Computed values

Formula; System; Theory; Hirshfeld charge of the molybdenum atom [e]; Hirshfeld charge on the ethyl group [e]; Hirshfeld charge of the chlorine atom [e]; Hirshfeld spin population on the Mo atom; Ethyl group Hirshfeld spin population; Hirshfeld spin population on the Cl atom
gaseous MoEtCl⁺; quartet, cation of: chloro(ethyl)molybdenum; ωB97X-D3(BJ); 0.85; 0.23; -0.09; 2.73; 0.11; 0.16